Computed values

* (0001) surface of fluorinated α-Al<sub>2</sub>O<sub>3</sub>, 10.2 F atoms/nm², ligand transfer F* + SiCl4 → Cl* + SiFCl3, which hands Cl to a top Al atom (originally bonded to 2 O and 2 F; already with 1 Cl in place of as many F), 1.37 nm² cell: r²SCAN+rVV10 (remark: the starting surface has a lower form) ZPE correction to E<sub>a</sub> (from the adsorbed state) -0.01 eV, ΔZPE‡ (separated reactants → TS) 0.01 eV, zero-point energy contribution to the adsorption energy prior to reaction 0.02 eV